Computed values

Q: What does LDA give for the (10$\bar{1}$0) face of Au1 In1 Sc1 in P6$_3$/mmc (thickness t = 16.5 Å)?
A: The work function is 3.13 eV.

Q: What does PBEsol give for Ga1 Hf1 Sb2 Zr5 in Amm2?
A: The incompressibility is 124 GPa.

Task: estimate the PET-OMat-S (machine-learned potential) result for Mg4IrPtAl2 in P-6m2.
Answer: lowest zone-centre optic mode frequency (negative when imaginary) 72.81 cm-1

Task: estimate the r2SCAN+SOC result for the (101) face of Pt1 Ta1 in P4/mmm (thickness t = 9.2 Å).
Answer: E$_{surf}$ 2.38 J/m2

Q: What does MS2 give for the (11-20) surface of PbSnTe2 in R3m (6.6 Å film)?
A: The ionization energy is 4.53 eV.

Task: estimate the LDA result for W3MoSe4Te4 in Pm.
Answer: DOS near E$_F$ (about ±0.4 eV) 0.306 states/eV per atom

Task: estimate the PBEsol result for the (100) face of Cs4 O4 Ru1 in I4/m (thickness t = 17.0 Å) (remark: not the ground state).
Answer: maximum spin magnetic moment on a single atom 1.047 μB

Q: What does HSE06 give for the (100) surface of MgH2OCl2 in Pnma (13.2 Å film)?
A: The theoretical minimum vertical band gap is 6.418 eV.

Q: What does SG4 give for a selenium substitutional on tellurium in Cu1 Ga1 Te4 Zn2 in I$\bar{4}$2m (1 out of 20) (remark: doubtful: it includes the strain energy of another functional's geometry)?
A: The substitution energy E$_{sub}$ is -0.39 eV.

Task: estimate the PBEsol result for the (001) face of O1 Zr2 in P4$_2$/mnm (thickness t = 8.1 Å).
Answer: DOS near E$_F$ (about ±0.2 eV) 0.861 states/eV per atom

Q: What does MS-PBEl give for a selenium substitutional on bromine (5-fold site) in Br4 Li2 Mn1 in Cmmm (1 out of 16)?
A: The total spin magnetic moment of the cell is 19 μB and the maximum spin magnetic moment on a single atom is 4.524 μB.

Q: What does SevenNet-l3i5+D3(BJ) (machine-learned potential) give for the (101) face of anatase TiO$_2$ in I4$_1$/amd (thickness t = 10.5 Å)?
A: The E$_{surf}$ is 0.79 J/m2.
In experiments on TiO2 (anatase, I41/amd), the mean surface energy is 0.7 J/m².

Task: estimate the r²SCAN result for Cd1 S1 in R3m.
Answer: theoretical minimum vertical band gap 1.601 eV
As measured, Cd1 S1 (P63mc) has a band gap of 2.4 eV (bulk).

Task: estimate the HISS result for a sheet of In3Ga3STe5 in Cm (1 layer) (remark: doubtful).
Answer: EA 3.71 eV

Task: estimate the optB86b-vdW result for a neutral Zr vacancy in ZrMoSeTe3 in P3m1 (24-atom cell, from the pure elements) (remark: doubtful: it includes the strain energy of another functional's geometry).
Answer: formation energy E$_f$ 3.82 eV

Q: What does Stillinger-Weber (force field) give for Cd2 Hg1 Se1 Te2 in P3m1?
A: The C$_{44}$ is 18.13 GPa and the ν$_H$ is 0.308.